First-principles data

Compound & Space group & Case & Functional & Remark & Computed lowest direct band-gap energy E_dir [eV] & lab value \\
\hline
Cd3Mg3S5Te & P3m1 & - & HSE06 & - & 1.069 & - \\
YBS3 & C2/m & biaxial ε∥ = +1.5%, (001) plane & r²SCAN+D3(BJ)-ATM & - & 1.940 & - \\
Na4RaP2 & R-3m & -3% uniaxial strain along [1-100] & PBEsol+SOC & - & 0.584 & - \\
K2SeCl4 & I4/mmm & in the K2TeCl4 lattice & HSE06 & - & 3.507 & - \\
potassium iridium sulfide KIrS2 & R3m & - & GW (G₀W₀@r²SCAN) & - & 2.235 & - \\
InAl2AsSb2 & P3m1 & on the lattice of InGa2AsSb2 & evGW0@r²SCAN & - & 0.674 & - \\
sodium disulfide & P-1 & - & TASK & - & 2.946 & - \\
Cu2HgGeS2Te2 & Fmm2 & biaxial ε∥ = -1.6%, (010) plane & HSE06 & doubtful & 0.630 & - \\
KCu2SbSe4 & I-42m & - & HSE06 & doubtful & 1.660 & - \\
HfSiC2 & P3m1 & +1% [0001] uniaxial strain & PBEsol & - & 1.214 & - \\
AlBP2 & Pmn2_1 & +0.8% [001] uniaxial strain & GW (G₀W₀@r²SCAN) & - & 1.579 & - \\
TiSi2C3 & P6_3mc & - & ωB97X & - & 6.846 & - \\
sodium nitrite & Imm2 & - & revPBE0 & - & 5.486 & optical gap = 3.14 eV (293 K) \\
Zn6S2TeSe3 & P1 & +1.5% strain along [001], no Poisson relaxation & HSE06 & - & 2.369 & - \\
magnesium lead zinc selenide MgPbZnSe3 & P3m1 & - & r²SCANh & - & 2.111 & - \\
magnesium zinc selenide Mg3ZnSe4 & I-42m & - & HSE06 & - & 3.294 & - \\